Computed values

With rev-vdW-DF2//r2SCAN+rVV10, we obtain for the reaction NH3(g) + CH3* → NH2* + CH4(g) (exchange with a surface group; the molecule's H atom bonds to the surface group's C atom, and the rest of the molecule stays on the surface) at a surface Ga atom on GaN(0001) under −3.0% lateral strain with an adlayer of hydrogen outside the reaction site (three out of four top-layer atoms carry H, as does an Ga next to the site, 0.99 nm² simulation cell) (remark: not checked against measurements) an activation barrier (from the adsorbed state) of 1.46 eV, a transition-state energy (relative to the separated reactants) of -0.28 eV and a reverse barrier (from the adsorbed products) of 0.22 eV.

With HSE06-D3(BJ)//r2SCAN+rVV10, we obtain for the etch step (*Si)2(*SiF)SiF → the surface without it + SiF2(g) (SiF2 leaving, with its neighbour's F; doped with As; As in place of a subsurface Si, two bonds from the site) on Si(100)(2×1) with two F atoms per dimer (one on each Si) (A_cell = 1.18 nm²) (remark: r2SCAN+rVV10 missed its lab check on barriers; a state is metallic, and so sensitive to the k-mesh; for the first to leave a perfect terrace; for very heavy doping, and the dopant's effect is uncertain by about 0.1 eV; its electronic state is in doubt; the saddle may be that of another motion) an activation barrier of 4.02 eV, a reverse barrier (from an intermediate) of 0.97 eV and an overall barrier (largest rise from any state to a later one, desorption included) of 4.30 eV.

Calculations on the ligand transfer F* + AlCl2(CH3) → Cl* + AlFCl(CH3), which hands Cl to a top Zn atom (originally bonded to 5 F) on ZnF2 (110) (1.65 nm² slab cell) with HSE06-D3(BJ)//r2SCAN+rVV10 (remark: r2SCAN+rVV10 missed its lab check on barriers; no saddle was found) yield an activation barrier (from the adsorbed state) of 2.12 eV.

With HSE06-D3(BJ)//r2SCAN+rVV10, we obtain for the reaction F* + H* → HF(g) (recombinative desorption) at facing atoms of two dimer rows (Si-F and Ge-H) on otherwise uncovered silicon (001) surface with 2×1 periodicity (in-plane supercell area 2.36 nm²) (remark: r2SCAN+rVV10 missed its lab check on barriers; a bare dimer is flat rather than buckled in some state; a spin crossing wasn't calculated; a state with two lone dangling bonds may have a lower, spin-polarized form) an activation barrier of 3.00 eV and a reverse barrier (from the adsorbed products) of 0.60 eV.